Computed values

La3AcO4Cl4 (Pmm2) / r2SCAN / electron density of states mass: 0.79 m_e / effective density of conduction states at 300 K: 1.8e+19 per cm³ / distance to the next conduction band: 0.67 eV / hole mass: 2.6 m_e / hole density of states mass: 7.1 m_e / effective density of valence states at 300 K: 4.8e+20 per cm³
Ba2AmSnO6 (Fm-3m) / r2SCAN / electron density of states mass: 2.3 m_e / effective density of conduction states at 300 K: 8.9e+19 per cm³ / distance to the next conduction band of its spin: 0.31 eV / distance to the conduction bottom of the other spin: 1.94 eV / hole mass: 2.4 m_e / hole density of states mass: 1.8 m_e
TlTaH2Cl8 (P-1) / r2SCAN+rVV10 / electron density of states mass: 3.8 m_e / effective density of conduction states at 300 K: 1.9e+20 per cm³ / distance to the next conduction band: 0.01 eV / hole mass: 1.2 m_e / hole density of states mass: 3.0 m_e / effective density of valence states at 300 K: 1.3e+20 per cm³
NaSrYCl6 (P-31c) / r2SCAN+rVV10 / electron density of states mass: 4.7 m_e / effective density of conduction states at 300 K: 2.6e+20 per cm³ / distance to the next conduction band: 0.00 eV / hole mass: 2.6 m_e / hole density of states mass: 3.1 m_e / effective density of valence states at 300 K: 1.4e+20 per cm³
CsCeP2S6 (P2_1/c) / r2SCAN+rVV10 / electron density of states mass: 18 m_e / effective density of conduction states at 300 K: 2e+21 per cm³ / distance to the next conduction band of its spin: 0.00 eV / distance to the conduction bottom of the other spin: 0.04 eV / hole density of states mass: 21 m_e / effective density of valence states at 300 K: 2.4e+21 per cm³
BaSrZnTe3 (Pnma) / r2SCAN+rVV10 / electron density of states mass: 0.58 m_e / effective density of conduction states at 300 K: 1.1e+19 per cm³ / distance to the next conduction band: 0.00 eV / hole mass: 1.1 m_e / hole density of states mass: 1.5 m_e / effective density of valence states at 300 K: 4.8e+19 per cm³
Cs2TlTiBr6 (P-1) / r2SCAN+U+rVV10 / electron density of states mass: 2.0 m_e / effective density of conduction states at 300 K: 7.4e+19 per cm³ / distance to the next conduction band of its spin: 0.08 eV / distance to the conduction bottom of the other spin: 0.68 eV / hole mass: 6.1 m_e / hole density of states mass: 2.9 m_e
C11H12N2O2 (P-1) / r2SCAN+rVV10 / electron density of states mass: 22 m_e / effective density of conduction states at 300 K: 2.6e+21 per cm³ / distance to the next conduction band: 0.00 eV / hole mass: 32 m_e / hole density of states mass: 19 m_e / effective density of valence states at 300 K: 2e+21 per cm³
Na2NiZr(P2O7)2 (P1) / r2SCAN+U / electron density of states mass: 19 m_e / effective density of conduction states at 300 K: 2.1e+21 per cm³ / distance to the next conduction band of its spin: 0.09 eV / hole mass: 19 m_e / hole density of states mass: 15 m_e / effective density of valence states at 300 K: 1.4e+21 per cm³
SnF3 (Fm-3m) / r2SCAN / electron density of states mass: 1.3 m_e / effective density of conduction states at 300 K: 3.8e+19 per cm³ / distance to the next conduction band: 2.88 eV / hole mass: 1.3 m_e / hole density of states mass: 7.7 m_e / effective density of valence states at 300 K: 5.4e+20 per cm³
YAc(CN2)3 (R3) / r2SCAN / electron density of states mass: 1.6 m_e / effective density of conduction states at 300 K: 4.9e+19 per cm³ / distance to the next conduction band: 0.27 eV / hole mass: 2.9 m_e / hole density of states mass: 9.6 m_e / effective density of valence states at 300 K: 7.5e+20 per cm³
PtGa2Cl8 (C2/m) / r2SCAN+rVV10 / electron density of states mass: 14 m_e / effective density of conduction states at 300 K: 1.3e+21 per cm³ / distance to the next conduction band: 1.66 eV / hole mass: 8.5 m_e / hole density of states mass: 17 m_e / effective density of valence states at 300 K: 1.8e+21 per cm³
C16H13ClOS (Cc) / r2SCAN+rVV10 / electron density of states mass: 4.3 m_e / effective density of conduction states at 300 K: 2.3e+20 per cm³ / distance to the next conduction band: 0.30 eV / hole mass: 5.8 m_e / hole density of states mass: 5.2 m_e / effective density of valence states at 300 K: 3e+20 per cm³
CaBiTaO5 (Pbca) / r2SCAN / electron density of states mass: 0.75 m_e / effective density of conduction states at 300 K: 1.6e+19 per cm³ / distance to the next conduction band: 0.05 eV / hole mass: 5.3 m_e / hole density of states mass: 7.2 m_e / effective density of valence states at 300 K: 4.9e+20 per cm³
NaCa2VF8 (Cmmm) / r2SCAN+U / electron density of states mass: 23 m_e / effective density of conduction states at 300 K: 2.7e+21 per cm³ / distance to the next conduction band of its spin: 1.75 eV / distance to the conduction bottom of the other spin: 1.25 eV / hole mass: 47 m_e / hole density of states mass: 16 m_e
C16H15N5O (P-1) / r2SCAN+rVV10 / electron density of states mass: 10 m_e / effective density of conduction states at 300 K: 8e+20 per cm³ / distance to the next conduction band: 0.04 eV / hole density of states mass: 18 m_e / effective density of valence states at 300 K: 1.9e+21 per cm³ / distance to the next valence band: 0.02 eV